Computed values

1. BNbO4 (F-43m, #216): evGW@r2SCAN computed smallest direct gap 7.495 eV
2. GaInSTe2 (Cc, #9), under biaxial strain of -1.5% in the (001) plane, other dimensions fixed: evGW@r2SCAN computed smallest direct gap 2.526 eV
3. Ca2BaP2 (P-3m1, #164): r2SCANh computed smallest direct gap 2.354 eV
4. Al2GaP2As (I-4m2, #119), biaxially strained by +1.5% in the (001) plane: DFT-LDA computed smallest direct gap 1.428 eV
5. Ca5SrO6 (C2/m, #12), biaxially strained by -1.5% in the (001) plane: QSGW computed smallest direct gap 7.529 eV
6. NaK3Se4O10 (Pm, #6), with the lattice vectors of K3NaS4O10: HSE06 hybrid DFT computed smallest direct gap 3.165 eV
7. CaSiN2 (Cmce, #64): LAK computed smallest direct gap 2.945 eV; vs experiment: CaSiN2 (orthorhombic, Pbca): optical gap 4.16 eV (approximate value, diffuse reflection spectrum)
8. AlScSrTeSe3 (Aem2, #39): r2SCAN meta-GGA computed smallest direct gap 2.455 eV
9. Zn6MgSe6Te (R3m, #160), with the lattice vectors of MgCd6Se6Te: HSE06 hybrid DFT computed smallest direct gap 0.905 eV
10. BaLiSb (P6_3/mmc, #194): SOGGA11-X computed smallest direct gap 2.828 eV
11. YLuO3 (R32), on the lattice of YScO3: DD-RSH-CAM computed smallest direct gap 7.808 eV
12. ZnMgSSe (P6_3mc, #186), at a pressure of 1 GPa: HSE06 hybrid DFT computed smallest direct gap 3.181 eV
13. AuSbF6 (R-3): GW (G₀W₀@r2SCAN) computed smallest direct gap 2.940 eV
14. Na2SICl3Br2 (Fmm2, #42): PBEsol+D3(BJ) computed smallest direct gap 1.367 eV
15. TiAg2MgS4 (I-4, #82): DFT-LDA computed smallest direct gap 1.616 eV
16. Ga3AlZn2O8 (R-3m, #166): GW (G₀W₀@r2SCAN) computed smallest direct gap 5.398 eV
17. AgCsTe (P6_3/mmc, #194): HSE06 hybrid DFT computed smallest direct gap 1.500 eV
18. AlVO4 (F-43m): TPSS computed smallest direct gap 3.891 eV
19. OsNaCsO4 (I-4, #82), biaxially strained by -0.5% in the (100) plane: MGGAC computed smallest direct gap 1.827 eV
20. Bi4SnSe7 (P-3m1, #164): HLE17 computed smallest direct gap 0.853 eV
21. Cd2Cs2SSe2 (C2/m, #12), biaxially strained by +1% in the (100) plane: HSE06 hybrid DFT computed smallest direct gap 2.297 eV, strain energy 0.801 meV/atom, mean in-plane stress (negative in compression) 0.363 GPa
22. AuBGeO4 (I-4), on the lattice of AgBGeO4: HSE06 hybrid DFT computed smallest direct gap 2.581 eV
23. NaAg2InCl6 (R3): evGW0@r2SCAN computed smallest direct gap 4.349 eV
24. W2SrBa2O9 (R-3m, #166), sheared by +1.12% between the [1-100] and [0001] axes: SCAN0 computed smallest direct gap 5.140 eV